thermal ALD of IrSi on Si-terminated IrSi(011) (axes b < a < c) from IrCl(CO)3, then SiHCl3, then H2, doses: 10 Pa for 2 s then 100 Pa for 10 s then 100 Pa for 10 s, with 5 s purges by a mean-field microkinetic model on rev-vdW-DF2 (worse than guessing on published processes) (remark: this model missed its lab check; growth from the precursor alone may be false; the model has no sink for the precursor's carbon, so any that stays limits growth; some by-products' volatility is assumed; unlimited, CVD-like growth from an endless supply of gas, off the film's composition) -> net growth per cycle (GPC) of Ir at 400 °C 19 atoms/nm², net growth per cycle (GPC) of Si at 400 °C 2.3 atoms/nm²
thermal ALD cycle Ir(acac)(CO)2 / purge / CH3CH(CH3)OH / purge for Ir on Ir(111), doses: 10 Pa for 2 s then 100 Pa for 10 s, with 5 s purges, acac: acetylacetonate by a mean-field microkinetic model on r²SCAN+rVV10//rev-vdW-DF2 (worse than guessing on published processes) (remark: this model missed its lab check; the model has no sink for the precursor's carbon, so any that stays limits growth; unlimited, CVD-like growth from an endless supply of gas, with solid C favoured) -> net growth per cycle (GPC) of Ir at 400 °C 7.6 atoms/nm²